BEEF-vdW against the same mixture relaxed again predicts that NiTeO3 in Pnma (compare: mixture) has a formation energy from competing phases (BEEF-vdW) of 31 meV/atom.
BEEF-vdW against the same mixture relaxed again gives dolomite-type SrSnB2O6 in R-3 (compare: mixture) a formation energy from competing phases (BEEF-vdW) of -49 meV/atom.